formula & symmetry & system & method & result \\
\hline
Mo$_2$Si$_3$C$_5$ & R3m & -1% biaxial strain in the (0001) plane & HISS & DOS within ~0.2 eV of E$_F$ 0.262 states/eV per atom; strain energy 3.630 meV per atom; mean in-plane stress σ$_∥$ (positive = tensile) -5.071 GPa \\
Ba$_2$Ni$_2$SnSbGe$_4$ & Amm2 & on the lattice of Ba2Pt2SnSbGe4 & mTASK & DOS within ~0.2 eV of E$_F$ 0.354 states/eV per atom \\
MoCr$_7$ & I4/mmm & +1% biaxial strain in the (001) plane & LDA & DOS within ~0.2 eV of E$_F$ 0.784 states/eV per atom \\
Cr3Si-type Nb$_3$Rh & - & - & r²SCAN & DOS within ~0.2 eV of E$_F$ 0.658 states/eV per atom \\
TaNiP & P$\bar{6}$m2 & - & r²SCAN & DOS within ~0.2 eV of E$_F$ 0.154 states/eV per atom; average Fermi velocity 3.776 10⁵ m/s; intraband plasma energy for polarisation parallel to the c axis 1.927 eV; ρ × λ (directional average) 54.49 10⁻¹⁶ Ω m²; in-plane ρλ product 54.18 10⁻¹⁶ Ω m²; out-of-plane (c-axis) ρλ product 55.11 10⁻¹⁶ Ω m² \\
Nb$_3$Au$_2$ & I4/mmm & +1.2% biaxial strain in the (001) plane & mBEEF & DOS within ~0.2 eV of E$_F$ 0.636 states/eV per atom; strain energy 4.270 meV per atom; mean in-plane stress σ$_∥$ (positive = tensile) 3.471 GPa \\
LaPd$_2$Al & R$\bar{3}$m & - & AM05+SOC & DOS within ~0.2 eV of E$_F$ 0.578 states/eV per atom \\
SnVGe$_2$ & Pmc2$_1$ & on the lattice of SnSiGe2 & MGGAC & DOS within ~0.2 eV of E$_F$ 0.601 states/eV per atom; spin polarization ratio near the Fermi energy 1.36 %; max. atomic spin moment m$_s$ 1.798 μB \\
Sn$_2$PbSi & R3m & - & r²SCAN & DOS within ~0.2 eV of E$_F$ 0.138 states/eV per atom \\
SrPt$_3$Ga$_2$ & P6/mmm & - & GGA-PBEsol & DOS within ~0.2 eV of E$_F$ 0.254 states/eV per atom; shear modulus (VRH average) 70.58 GPa; Young's modulus E in the Hill approximation 182.0 GPa; elastic constant C$_{11}$ 232.1 GPa; elastic constant C$_{12}$ 76.54 GPa; elastic constant C$_{13}$ 101.7 GPa \\
Ga$_3$AlN$_2$As$_2$ & Cmm2 & - & r²SCAN & DOS within ~0.2 eV of E$_F$ 0.131 states/eV per atom \\
LaScRu & P4/nmm & - & r²SCAN & DOS within ~0.2 eV of E$_F$ 0.700 states/eV per atom; Drude plasma energy ħω_p averaged over directions 2.850 eV; ω$_p$ (basal plane) 2.988 eV; intraband plasma energy for polarisation parallel to the c axis 2.550 eV; ρ × λ (directional average) 20.87 10⁻¹⁶ Ω m²; in-plane ρλ product 18.86 10⁻¹⁶ Ω m² \\
LaCd$_2$SnGe & I4mm & - & GGA-PBEsol & DOS within ~0.2 eV of E$_F$ 0.345 states/eV per atom; Drude plasma energy ħω_p averaged over directions 4.574 eV; ω$_p$ (basal plane) 4.052 eV; intraband plasma energy for polarisation parallel to the c axis 5.470 eV; ρ × λ (directional average) 18.76 10⁻¹⁶ Ω m²; in-plane ρλ product 21.59 10⁻¹⁶ Ω m² \\
Ga2AlN2P & P3m1 & +2% biaxial strain in the (11-20) plane & HSEsol & DOS within ~0.2 eV of E$_F$ 0.044 states/eV per atom \\
Ti2Nb4N3 & Cm & - & r²SCAN & DOS within ~0.2 eV of E$_F$ 0.343 states/eV per atom \\
ZrSi & Fm-3m & - & optPBE-vdW & DOS within ~0.2 eV of E$_F$ 0.251 states/eV per atom; average Fermi velocity 4.364 10⁵ m/s; relative energy E$_{rel}$ (reference: Cmcm structure) 184.8 meV per atom \\
NbRuRhGa & F-43m & - & HISS & DOS within ~0.2 eV of E$_F$ 0.856 states/eV per atom; average Fermi velocity 2.750 10⁵ m/s; elastic constant C$_{11}$ -56.57 GPa; elastic constant C$_{12}$ 410.9 GPa; elastic constant C$_{44}$ 108.9 GPa \\
In$_4$AuSb$_5$ & R3m & - & GGA-PBEsol & DOS within ~0.2 eV of E$_F$ 0.427 states/eV per atom \\
W$_2$SiP & P4mm & - & LDA & DOS within ~0.2 eV of E$_F$ 0.278 states/eV per atom; average Fermi velocity 6.281 10⁵ m/s \\
ScHfSb & P4/nmm & - & SOGGA & DOS within ~0.2 eV of E$_F$ 0.834 states/eV per atom \\
W2TaAl3 & Cmmm & - & r²SCAN & DOS within ~0.2 eV of E$_F$ 0.470 states/eV per atom \\
Cd4SnSb & P4/mmm & on the lattice of Mg4SnSb & HSE & DOS within ~0.2 eV of E$_F$ 0.340 states/eV per atom \\
Ge6SiC & R3m & +1% uniaxial strain along [0001], other dimensions held & optB86b-vdW & DOS within ~0.2 eV of E$_F$ 0.075 states/eV per atom \\
SrCaPt$_2$Ga & Imm2 & -0.5% biaxial strain in the (010) plane & HSEsol & DOS within ~0.2 eV of E$_F$ 0.278 states/eV per atom; strain energy 0.539 meV per atom; mean in-plane stress σ$_∥$ (positive = tensile) -0.778 GPa \\